Computed values

A neutral vacant O site in alpha-GaAsO4 was studied in hybrid DFT (HSE06), where its net moment change per monovacancy (ΔM_vac) equals 0.00 Bohr magnetons.

Within r²SCAN+U, a neutral vacant O site in CuB2O4 [I-42d, tetragonal] is found to have a net moment change per monovacancy (ΔM_vac) of -1.01 Bohr magnetons.

A neutral vacant O site in h-YInO3 was studied in DFT (r2SCAN), where its net moment change per monovacancy (ΔM_vac) equals 0.00 Bohr magnetons.

A neutral vacant Ni site in ZnNi9O10 [P-1, triclinic] was studied in r²SCAN+U, where its net moment change per monovacancy (ΔM_vac) equals 0.00 Bohr magnetons.

Within r²SCAN+rVV10, a neutral S vacancy in K3SbS4 [Cmc21] is found to have a net moment change per monovacancy (ΔM_vac) of 0.00 Bohr magnetons.

Within DFT (r2SCAN), a neutral vacant vanadium site in TiVIr2 [Cmcm, orthorhombic] is found to have a net moment change per monovacancy (ΔM_vac) of 0.63 Bohr magnetons.

A neutral vacant O site in BiCd2VO6 [Cmc21, orthorhombic] was studied in DFT (r2SCAN), where its net moment change per monovacancy (ΔM_vac) equals 0.00 Bohr magnetons.

Within r²SCAN+rVV10, a neutral S vacancy in Cu2Ga2TeS3 [C2] is found to have a net moment change per monovacancy (ΔM_vac) of 0.00 Bohr magnetons.

A neutral N vacancy in Zr3N2 [R-3m] was studied in DFT (r2SCAN), where its net moment change per monovacancy (ΔM_vac) equals 0.00 Bohr magnetons.

A neutral O vacancy in Ca3RuO6 [P21/c] was studied in DFT (r2SCAN), where its net moment change per monovacancy (ΔM_vac) equals 2 Bohr magnetons.

Within DFT (r2SCAN), a neutral vacant O site in CrTaO4 [I41md, tetragonal] is found to have a net moment change per monovacancy (ΔM_vac) of 0.00 Bohr magnetons.

Within r²SCAN+rVV10, a neutral vacant Ga site in Ba2Ga3Ge [P-6m2, hexagonal] is found to have a net moment change per monovacancy (ΔM_vac) of 0.00 Bohr magnetons.

A neutral vacant In site in TlSe-type TlInSe2 was studied in r²SCAN+rVV10, where its net moment change per monovacancy (ΔM_vac) equals 0.00 Bohr magnetons.

A neutral vacant O site in Y3Fe2Ga3O12 garnet was studied in DFT (r2SCAN), where its net moment change per monovacancy (ΔM_vac) equals 0.00 Bohr magnetons.

A neutral vacant Se site in Cd5Te4Se [I-4, tetragonal] was studied in r²SCAN+rVV10, where its net moment change per monovacancy (ΔM_vac) equals 0.00 Bohr magnetons.

Within r²SCAN+U, a neutral vacant W site in double perovskite Ca2FeWO6 [P21/c, monoclinic] is found to have a net moment change per monovacancy (ΔM_vac) of 0.00 Bohr magnetons.

A neutral vacant Sn site in Sn2Te3 [R-3m, rhombohedral] was studied in DFT (r2SCAN), where its net moment change per monovacancy (ΔM_vac) equals 0.00 Bohr magnetons.

A neutral vacant O site in TiNb3O6 [R-3, rhombohedral] was studied in hybrid DFT (HSE06), where its net moment change per monovacancy (ΔM_vac) equals 0.00 Bohr magnetons.

A neutral vacant O site in GaRuO4 [P2/c, monoclinic] was studied in DFT (r2SCAN), where its net moment change per monovacancy (ΔM_vac) equals 0.00 Bohr magnetons.

Within r²SCAN+rVV10, a neutral vacant Zn site in Zn5SeS4 [R3m, rhombohedral] (remark: unsure) is found to have a net moment change per monovacancy (ΔM_vac) of 0.00 Bohr magnetons.

A neutral Mo vacancy in MoTeSe [Pnma] was studied in r²SCAN+rVV10, where its net moment change per monovacancy (ΔM_vac) equals 0.00 Bohr magnetons.

Within r²SCAN+rVV10, a neutral vacant Se site in TiTeSe [P21/m, monoclinic] is found to have a net moment change per monovacancy (ΔM_vac) of 0.00 Bohr magnetons.

Within DFT (r2SCAN), a neutral K vacancy in KHC5O4S2 [P21/c] is found to have a net moment change per monovacancy (ΔM_vac) of 0.94 Bohr magnetons.

A neutral vacant N site in Hf5ZrN6 [C2/m, monoclinic] was studied in DFT (r2SCAN), where its net moment change per monovacancy (ΔM_vac) equals 0.00 Bohr magnetons.